Computed values

a single Zr adatom on Ru(10-10)
functional: RPBE
remark: the same calculation in r2SCAN+rVV10 missed its lab check on metal adatoms; the program warned about an electronic state; the slab's magnetism may be an artefact
adatom adsorption energy, E_ads = E(slab+atom) − E(slab) − E(atom): -6.848 eV

a single Ni adatom on W(110) under 1.5% of biaxial tension
functional: RPBE
remark: the same calculation in r2SCAN+rVV10 missed its lab check on metal adatoms
adatom adsorption energy, E_ads = E(slab+atom) − E(slab) − E(atom): -4.369 eV

Ti adatom on Ta(100)
functional: r2SCAN+rVV10
remark: this method missed its lab check on metal adatoms
adatom adsorption energy, E_ads = E(slab+atom) − E(slab) − E(atom): -4.562 eV

isolated W adatom on Mo(110) whose top layer contains Ag at a fraction of 1/4
functional: GGA-PBEsol
remark: the same calculation in r2SCAN+rVV10 missed its lab check on metal adatoms; the adatom is metastable, as it's lower once it enters or rearranges the surface; the added element's arrangement is assumed
adatom adsorption energy, E_ads = E(slab+atom) − E(slab) − E(atom): -7.395 eV

isolated silver adatom on the (111) surface of copper subjected to 3% tensile biaxial strain
functional: GGA-PBEsol
remark: the same calculation in r2SCAN+rVV10 missed its lab check on metal adatoms
adatom adsorption energy, E_ads = E(slab+atom) − E(slab) − E(atom): -2.600 eV

single Ag adatom on clean ZrN(100)
functional: RPBE
remark: the same calculation in r2SCAN+rVV10 missed its lab check on metal adatoms; the program warned about an electronic state
adatom adsorption energy, E_ads = E(slab+atom) − E(slab) − E(atom): -1.495 eV

one Rh ad-atom on Rh(111), θ_N = 1/4
functional: RPBE
remark: the same calculation in r2SCAN+rVV10 missed its lab check on metal adatoms; the added element's arrangement is assumed
adatom adsorption energy, E_ads = E(slab+atom) − E(slab) − E(atom): -4.792 eV

single Cl adatom on clean RuAl(110)
functional: RPBE
remark: not checked against measurements
adatom adsorption energy, E_ads = E(slab+atom) − E(slab) − E(atom): -3.167 eV